Simulation summary

| Crystal | Symmetry | System | Functional | Remark | Result |
|---|---|---|---|---|---|
| α-quartz SiO$_2$ | P3$_2$21 | pair made of a Li interstitial and a Zr-for-Si substitution, total magnetic moment 1 μB for q = 0 and 0 μB for q = -1 | HISS | this method missed its lab check | acceptor ionization energy (0/−) 7.30 eV; transition level ε(0/−) measured down from the CBM 1.67 eV |
| monoclinic HfO$_2$ | - | pair made of a Si-for-Hf substitution and a Nb-for-Hf substitution, N↑ − N↓ equivalent to 2 μB at q = -1 and 1 μB at q = -2, higher-lying local minimum at q = -2 | hybrid DFT (HSE06) | - | transition level ε(−/2−) measured from the VBM 5.45 eV; transition level ε(−/2−) measured down from the CBM 0.27 eV |
| sphalerite ZnSe | - | selenium divacancy, most favourable atomic arrangement for each defect charge | hybrid DFT (HSE06) | not checked against measurements | transition level ε(2+/0) measured from the VBM 1.55 eV |
| titanium interstitial in amorphous HfSiO$_4$ | - | mean of per-cell minimum-energy sites | DFT (r2SCAN) | not checked against measurements; a learned potential made the glass | transition level ε(4+/3+) measured from the VBM 1.87 eV; transition level ε(3+/2+) measured from the VBM 2.58 eV; transition level ε(2+/0) measured from the VBM 3.56 eV |
| β-Ga$_2$O$_3$ | - | pair made of a S-for-O substitution and a Fe-for-Ga substitution, most favourable atomic arrangement for each defect charge | DFT (r2SCAN) | not checked against measurements | acceptor ionization energy (0/−) 2.99 eV; pressure coefficient of ε(0/-1) − E$_V$ 16 meV/GPa; d(E$_C$ − E$_T$)/dp, 0/-1 level 29 meV/GPa |
| paratellurite (TeO$_2$) | - | Pt-for-Te substitution | G0W0@r2SCAN + r2SCAN relaxation energies | spin-orbit coupling matters here, and is left out; less sure for a partly filled d or f shell; the host's gap may be too narrow; not converged with the cell's size; not checked against measurements | transition level ε(−/2−) measured from the VBM 1.90 eV |
| inverse spinel Zn$_2$SnO$_4$ | P4$_1$22 | Se-for-O substitution, Wyckoff site 8d, coordinated by 3 Zn and 1 Sn at an average distance of 2.04 Å | DD-RSH-CAM | the host's gap may be too wide | transition level ε(4+/2+) measured from the VBM 1.86 eV; transition level ε(4+/2+) measured down from the CBM 2.92 eV; transition level ε(2+/0) measured from the VBM 2.35 eV; transition level ε(2+/0) measured down from the CBM 2.43 eV |
| rutile TiO2 | P42/mnm | Pt on Ti's site, net spin 1 μB at charge -1 and 0 μB at charge -2 | HISS | the spin is unsure; depends on the cell's size; this method missed its lab check | transition level ε(−/2−) measured from the VBM 3.93 eV; transition level ε(−/2−) measured down from the CBM 0.23 eV |
| luzonite Ga$_3$AlAs$_4$ | P$\bar{4}$3m | Na-for-Ga substitution, ordered alloy | r2SCAN with HSE06 band edges | - | acceptor ionization energy (0/−) 0.37 eV; transition level ε(0/−) measured down from the CBM 1.30 eV; transition level ε(−/2−) measured from the VBM 0.66 eV; transition level ε(−/2−) measured down from the CBM 1.01 eV |
| zinc-blende GaAs | F$\bar{4}$3m | Rh-for-Ga substitution, total magnetic moment 1 μB for q = +1 and 2 μB for q = 0 | hybrid DFT (HSE06) | the spin is unsure | transition level ε(+/0) measured from the VBM 0.37 eV; donor ionization energy (+/0) 0.98 eV |
| Ga$_7$AlAs$_8$ (gallium aluminum arsenide) | F$\bar{4}$3m | Pt-for-Ga substitution, ordered-alloy cell, site 4a, As coordination number 4, mean interatomic distance to these As atoms 2.46 Å | r2SCAN with HSE06 band edges | spin-orbit coupling matters here, and is left out; less sure for a partly filled d or f shell; a charge may not be stable | transition level ε(−/2−) measured from the VBM 1.27 eV; transition level ε(−/2−) measured down from the CBM 0.22 eV |
| HfSiO4 | I41/amd | Rh on Si's site | hybrid DFT (HSE06) | less sure for a partly filled d or f shell; an unsure finite-size correction; the host's gap may be too narrow | transition level ε(4−/5−) measured from the VBM 6.32 eV; transition level ε(4−/5−) measured down from the CBM 0.93 eV |
| monoclinic ZrO$_2$ | - | pair made of a Nb-for-Zr substitution and a N-for-O substitution, most favourable atomic arrangement for each defect charge | DFT (r2SCAN) | the pair may not be bound; its two charges lie on unlike sites or axes; not checked against measurements | transition level ε(−/2−) measured from the VBM 4.04 eV; pressure coefficient of ε(-1/-2) − E$_V$ 27 meV/GPa; d(E$_C$ − E$_T$)/dp, -1/-2 level -26 meV/GPa |
| zircon-type ZrSiO$_4$ | - | pair made of a P-for-Si substitution and a P-for-Si substitution, most favourable atomic arrangement for each defect charge | DFT (r2SCAN) | the pair may not be bound; not checked against measurements | transition level ε(0/2−) measured from the VBM 4.98 eV; pressure coefficient of ε(0/-2) − E$_V$ 24 meV/GPa; d(E$_C$ − E$_T$)/dp, 0/-2 level 4 meV/GPa |
| Si$_2$CN$_4$ | Aea2 | Ni interstitial | r2SCAN with HSE06 band edges | a lower state may be missing; less sure for a partly filled d or f shell; a charge may not be stable; an unsure finite-size correction; the carriers may be the host's own; the host's gap may be too narrow | transition level ε(2−/3−) measured from the VBM 5.73 eV; transition level ε(2−/3−) measured down from the CBM 0.04 eV |
| wurtzite GaN | P6$_3$mc | pair made of the Ga vacancy and a Mg-for-Ga substitution, N↑ − N↓ equivalent to 2 μB at q = 0 and 3 μB at q = -1, higher-lying local minimum at q = 0 | HISS | may be a broken-symmetry spin state; the spin is unsure; this method missed its lab check | acceptor ionization energy (0/−) 1.61 eV; transition level ε(0/−) measured down from the CBM 2.45 eV |